{"compound": "amorphous phase of In-Ga-Zn-O with 1:4:1 cation stoichiometry", "system": "Ga atom (neighbours O at 1.78, 1.93 and 2.11 Å; nearest metal Ga at 2.99 Å; 2.85 Å from the defect) with the most spin in its sphere at an O vacancy holding one H (charge 0; as H on metal; the missing O was bonded to 1 In and 2 Ga; nearest metals Ga at 1.7 Å, In at 2.2 Å, Ga at 2.9 Å, Ga at 3.2 Å and Ga at 3.6 Å)", "method": "DFT (r2SCAN)", "remark": "a learned potential made the glass; it may ionize in a larger cell; this form is never the stable one in HSE06", "local s spin magnetization inside the PAW sphere [electrons]": 0.155, "n_p↑ − n_p↓ within the atomic PAW sphere [electrons]": 0.081, "spin-up minus spin-down d occupation in the atom's PAW sphere [electrons]": 0.011}
{"compound": "low-density amorphous InGaZnO4 (5.24 g/cm³)", "system": "In atom (neighbours O at 2.01, 2.05, 2.18 and 2.28 Å; nearest metal Ga at 2.94 Å; 5.08 Å from the defect) at an O vacancy holding one H (charge 0; as H on metal; the missing O was bonded to 2 Ga and 1 Zn; nearest metals Ga at 1.7 Å, Zn at 2.0 Å, Ga at 2.3 Å, Zn at 3.0 Å and Zn at 3.4 Å)", "method": "LAK on r2SCAN geometries", "remark": "a learned potential made the glass; it may ionize in a larger cell; this form is never the stable one in HSE06", "local s spin magnetization inside the PAW sphere [electrons]": 0.049, "n_p↑ − n_p↓ within the atomic PAW sphere [electrons]": 0.056, "spin-up minus spin-down d occupation in the atom's PAW sphere [electrons]": 0.017}